At the r2SCAN level, GaHf<sub>6</sub>N<sub>3</sub> [P2<sub>1</sub>/m, #11] shows a bulk modulus B of 172 GPa.
At the r²SCAN+rVV10 level, Pt7AuSb16 [P-1] shows a bulk modulus B of 116 GPa.
According to r2SCAN, ZnHfN<sub>2</sub> [R32, #155] has a bulk modulus B of 124 GPa.
According to r2SCAN, Ti<sub>5</sub>N<sub>6</sub> [P-4m2, #115] has a bulk modulus B of 130 GPa.
At the r2SCAN level, Hf<sub>3</sub>Al [I4/mmm, #139] shows a bulk modulus B of 109 GPa.
At the r2SCAN level, In<sub>4</sub>SnSe<sub>2</sub>S<sub>6</sub> [Cm, #8] shows a bulk modulus B of 55 GPa.
At the r2SCAN level, Li<sub>3</sub>InV<sub>2</sub>O<sub>8</sub> [R3, #146] shows a bulk modulus B of 64 GPa.
At the r2SCAN level, Y<sub>4</sub>Ni<sub>3</sub>Ge [Pmm2, #25] shows a bulk modulus B of 80 GPa.
According to r2SCAN, Pb<sub>2</sub>ZrO<sub>6</sub> [P2<sub>1</sub>/c, #14] has a bulk modulus B of 166 GPa.
At the r²SCAN+rVV10 level, Mg<sub>5</sub>Sn<sub>3</sub>Si<sub>2</sub>P<sub>10</sub> [I-4, #82] shows a bulk modulus B of 70 GPa.
According to r²SCAN+rVV10, Mg<sub>2</sub>SnSiP<sub>4</sub> [Pc, #7] has a bulk modulus B of 71 GPa.
At the r2SCAN level, Ca4Ta2O9 [P21/c] shows a bulk modulus B of 141 GPa.
At the r2SCAN level, Ta<sub>9</sub>S [P4/nmm, #129] shows a bulk modulus B of 105 GPa.
According to r2SCAN, Be2Si5O12 [C2] has a bulk modulus B of 65 GPa.
At the r2SCAN level, Sr2Pt6Si [R-3m] shows a bulk modulus B of 146 GPa.
According to r²SCAN+rVV10, Cs<sub>7</sub>In<sub>7</sub>Al<sub>2</sub>S<sub>16</sub> [P1, #1] has a bulk modulus B of 27 GPa.
According to r2SCAN, Ti<sub>2</sub>FeCo [Fm-3m, #225] has a bulk modulus B of 150 GPa.
At the r²SCAN+rVV10 level, LaSiTe<sub>3</sub> [R-3, #148] shows a bulk modulus B of 21 GPa.
At the r2SCAN level, NaAg2Te2 [P-3m1] shows a bulk modulus B of 31 GPa.
At the r2SCAN level, BaCu<sub>5</sub>Si<sub>3</sub> [Cmcm, #63] shows a bulk modulus B of 102 GPa.
According to r²SCAN+U+rVV10, Cu<sub>3</sub>O<sub>2</sub>(O<sub>2</sub>) [P-1, #2] has a bulk modulus B of 128 GPa.
According to r²SCAN+rVV10, Ba<sub>4</sub>SbTe<sub>2</sub>Br [I4/mmm, #139] has a bulk modulus B of 30 GPa.
At the r2SCAN level, MgAlB6 [Cmce] shows a bulk modulus B of 147 GPa.
At the r2SCAN level, CeThO<sub>4</sub> [I4<sub>1</sub>/amd, #141] shows a bulk modulus B of 194 GPa.